| Formula | Case | Functional | Remark | Result |
|---|---|---|---|---|
| pair of neutral K and Lu atoms in vacuum | lowest electronic state found, relative to the separate atoms | scalar-relativistic CCSD(T) | not checked against measurements | interaction energy (1 Å apart) 142.1 eV; interaction energy (1.1 Å apart) 94.41 eV; interaction energy (1.2 Å apart) 64.46 eV; interaction energy (1.3 Å apart) 45.17 eV; interaction energy (1.4 Å apart) 32.19 eV; interaction energy (1.5 Å apart) 23.07 eV |
| wurtzite ZnO with Mg on 16.7% of the cation sites | (0001) film at -2% biaxial strain, one quasi-random Zn40Mg8O48 cell, lowest unconstrained path found for polarization reversal in 48 formula units | HSE06 on r2SCAN+rVV10 geometries | - | computed band gap (at the transition state) 2.93 eV |